Calculated properties

WC predicts that a (001)-oriented orthorhombic TiWAl surface (Fmm2, no. 42) (slab thickness = 14.0 Å) (remark: doubtful: it includes the strain energy of another functional's geometry) has a surface energy σ of 2.38 J/m^2.
LDA predicts that the (110) surface of B2 PdCu (Pm-3m) (8.5 Å film) has a surface energy σ of 2.12 J/m^2.
GGA-PBE gives a (110)-oriented cubic Li2AgCd surface (F-43m, no. 216) (slab thickness = 11.4 Å) (remark: doubtful: it includes the strain energy of another functional's geometry) a surface energy σ of 0.71 J/m^2.
HSE06 predicts that a (11-20)-oriented trigonal ordered Sc0.5Al0.5N surface (P3m1, no. 156) (slab thickness = 8.3 Å) has a calculated E_g^dir of 3.231 eV.
WC predicts that Bi incorporated on the Mg sublattice in orthorhombic MgAl2HfO6 (Imm2, no. 44) (on 1 of 4 sublattice sites) has a total magnetic moment per cell of 1 Bohr magnetons and a largest single-site spin moment (m_max) of 0.085 Bohr magnetons.
PET-OMat-S (machine-learned potential) predicts that a neutral N vacancy (site 1 of 2) in rhombohedral Li16Nb2N8O (R-3, no. 148) (27-atom supercell, referenced to the pure elements) has an E_form of 3.78 eV.
When Ba (Im-3m) is measured, a = 5.025 Å (cI2) and the density is 3.59 g/cm³ (bcc, 293 K, X-ray diffraction). GGA-PBEsol gives Ba (Im-3m) a lattice parameter a of 4.885 Å, a D_calc of 3.912 g/cm3, a ⟨d_NN⟩ of 4.231 Å and an average distance from Ba to its 8 nearest neighbors of 4.231 Å.
PBE0 predicts that Ga incorporated on the Si sublattice in monoclinic GeSiN2O (Cm, no. 8) (with 25% gallium) (remark: doubtful) has a calculated largest spacing between adjacent energy levels near the Fermi level of 3.440 eV, a total magnetic moment per cell of 1 Bohr magnetons and a largest single-site spin moment (m_max) of 0.343 Bohr magnetons.
Experimentally, SiO2 (phase not stated) has a mean surface energy of 0.287 J/m² (surface free energy in vacuo). LDA predicts that the (110) surface of orthorhombic tridymite (SiO2) (C2221) (8.7 Å film) (remark: doubtful: it includes the strain energy of another functional's geometry) has a surface energy σ of 0.97 J/m^2.
In the lab, Ag (Fm-3m) shows a mean surface energy of 1.14 J/m² (crystal-vapor). SevenNet-0 (machine-learned potential) predicts that a (0001)-oriented 4H hexagonal elemental silver surface (slab thickness = 16.7 Å) has a surface energy σ of 0.73 J/m^2.
HSE06 predicts that Ir incorporated on the Pd sublattice in trigonal Na2PdC2 (P-3m1, no. 164) (on 1 of 6 sublattice sites) has a calculated highest occupied to lowest unoccupied eigenvalue gap of 0.395 eV.
GGA-PBE predicts that orthorhombic Mn2FeCo3Ni6 (Pmm2, no. 25) has a lattice parameter a of 3.547 Å, a b-axis length of 3.549 Å and a lattice parameter c of 10.71 Å.
PET-OMAD-S+D3(BJ) (machine-learned potential) predicts that monoclinic MoSeTe (Cm, no. 8) has a formation enthalpy of -0.46 eV per atom.
PET-OMAD-S (machine-learned potential) gives the (11-20) surface of PbSnSTe (R3m) (8.6 Å film) a surface energy σ of 0.29 J/m^2.
r²SCAN gives tetragonal ordered Hf0.25Zr0.5Ti0.25O2 (I-4, no. 82) a lattice parameter a of 5.028 Å and a lattice parameter c of 10.44 Å.
GGA-PBE gives a (11-20)-oriented rhombohedral MgScAlO4 surface (R3m, no. 160) (slab thickness = 4.9 Å) an IP of 5.43 eV.
LDA gives monoclinic ordered CdAl2Se2.5S1.5 (Cm, no. 8) a D_calc of 4.697 g/cm3, a ⟨d_NN⟩ of 2.471 Å, a lattice parameter a of 12.87 Å, a b-axis length of 7.427 Å, a lattice parameter c of 7.458 Å and a conventional unit cell angle β of 125.2 degrees.
GGA-PBEsol predicts that a (11-20)-oriented rhombohedral Li2NbBiO6 surface (R-3, no. 148) (slab thickness = 5.2 Å) has a surface energy σ of 0.90 J/m^2.
GGA-PBEsol gives Bi incorporated on the Sn sublattice in tetragonal SnSi2Ge3 (I-4m2, no. 119) (on 1 of 5 sublattice sites) a lattice parameter a of 4.060 Å, a lattice parameter c of 17.36 Å, an average distance from the dopant site to its 4 nearest neighbors of 2.711 Å and a volumetric strain based on volume per atom of 1.198 %.
PBE+D3(BJ) gives the (11-20) surface of Al2PAs (R3m) (9.9 Å film) an electron affinity (EA) of 4.65 eV.
HSE06 predicts that a 2D sheet of monoclinic Sn2GeSe6 (C2/m, no. 12) (3-layer) has an IP of 6.30 eV.
LDA predicts that hexagonal ordered W0.5Mo0.5STe (P-6m2, no. 187) (remark: doubtful: it includes the strain energy of another functional's geometry) has a formation enthalpy of -0.48 eV per atom.
GGA-PBE predicts that a (100)-oriented orthorhombic PtPdGe2 surface (Pmn21, no. 31) (slab thickness = 7.3 Å) has a WF of 4.45 eV.
r²SCAN gives Ti2ZrRuO8 (Immm) (remark: doubtful: it includes the strain energy of another functional's geometry) an energy relative to the composition-weighted average of TiRuO4 and TiZrO4 in their Cmmm forms of 11.09 meV atom⁻¹.